At the r2SCAN meta-GGA level, Si2 Sn3 [R3m] shows a heat of formation of 0.14 eV per atom. At the RPA@r²SCAN level, V2GaB [P63/mmc] shows a heat of formation of -0.37 eV per atom. According to RPA@r²SCAN, As1 Ga1 O3 [P4mm] has a heat of formation of -1.36 eV per atom. At the MACE-MPA-0 (machine-learned potential) level, V2Co3NiSi6 [R3m] shows a heat of formation of -0.34 eV per atom.